{"compound": "low-density a-InGaZnO4 model with ρ = 5.24 g·cm⁻³", "system": "Zn atom (bonded to 3 O; 3.17 Å from the defect) at an O vacancy holding one H (charge +1; as H on metal; the missing O was bonded to 2 Ga and 1 Zn; nearest metals Ga at 1.9 Å, Zn at 2.7 Å, Ga at 3.1 Å, Zn at 3.2 Å and Ga at 3.3 Å)", "method": "r²SCAN", "remark": "such values missed their lab check; a learned potential made the glass", "zinc-67 quadrupolar coupling C_Q [MHz]": 47.7, "asymmetry parameter of the nuclear quadrupole interaction": 0.49}
{"compound": "the gas-phase reaction TaMe5 + H2O → TaMe4(OH) + CH4", "method": "CCSD(T)//PBE0-D3(BJ)", "remark": "not checked against measurements", "ΔH_298K for the reaction [kJ/mol]": -175.5}
{"compound": "GB diffusion of Ge in the Σ5 (310)[001] symmetric tilt GB of fcc Au", "method": "GGA-PBEsol", "remark": "the same calculation in r2SCAN missed its lab check; may depend on the cell's width", "activation enthalpy of diffusion in the [001] direction, including any defect formation enthalpy [eV]": 0.73, "activation energy in the easiest direction minus the bulk value [eV]": -0.29, "difference between grain-boundary and bulk activation energies plus segregation energy (lowest-barrier direction) [eV]": -0.93}
{"compound": "model native oxide of Cu: Cu2O(100), bridging OH coverage 5.6 per nm²", "system": "HfCl4 adsorbed on a full inhibitor layer of bis(dimethylamino)dimethylsilane (bound by SiMe2(NMe2)2 + H* → SiC4H12N* + C2H7N; 1.4 per nm²), 1.43 nm² supercell", "method": "HSE06-D3(BJ)//r2SCAN+rVV10", "remark": "not checked against measurements", "adsorption energy of the intact molecule, negative when bound [eV]": -1.69}
{"compound": "H solute at the CSL-matched Mo(110)‖Ti(0001) interface", "system": "site: most stable interstitial, area per solute: 1.05 nm², matched surface cells: 15:14, rotation: 0.4°, Ti strain: 1.4% and -0.6%", "method": "r²SCAN", "remark": "not checked against measurements; an idealized interface, with no sites tried inside the Ti; the partner has distorted", "segregation energy relative to an interstitial site in bulk Mo (negative = favorable segregation) [eV]": -1.36}
{"compound": "Cu (111), bare", "system": "reaction [C2H3O2]* + HfI4 → I* + [C2H3O2]HfI3* at a full inhibitor layer of acetic acid (bound by AcOH → C2H3O2* + ½ H2; 6.7 per nm²), less one molecule per cell,, 1.48 nm² supercell", "method": "r2SCAN+rVV10", "remark": "not checked against measurements; the top may be a constrained point on the way into the layer", "TS energy relative to separated reactants [eV]": -0.18}
{"compound": "CH3N(CH3)CH2C(CH3)O adsorbate on Ni-terminated δ-Ni2Si(100) (lattice axes b < a < c)", "method": "rev-vdW-DF2", "ΔE_ZPE,ads [eV]": 0.08, "net QTAIM charge on the adsorbate [e]": -0.23, "work function change upon adsorption at one adsorbate per 1.05 nm² [eV]": -0.98, "highest harmonic vibrational frequency of the adsorbate [cm^-1]": 3081}
{"compound": "CoSi", "space_group": "P213", "system": "free-standing 0.66 nm thick (100) film, 12 atomic layers, both faces Co/Si-terminated and cut 0.87 Å above the next Co/Si layer, 300 K, current along the more conductive in-plane <100> axis", "method": "r²SCAN", "remark": "not checked against measurements; magnetic here, unlike the bulk, perhaps spuriously; functionals differ widely on its moments", "ballistic conductance per unit width G/W [G₀/nm]": 3.45, "ballistic conductance per unit area [×10¹⁵ S/m²]": 0.407, "ballistic conductance per unit area relative to bulk": 6.19, "σ/σ_bulk in the constant relaxation time approximation with τ = τ_bulk": 10.6, "percentage of ballistic conductance carried by majority-spin electrons [%]": 58}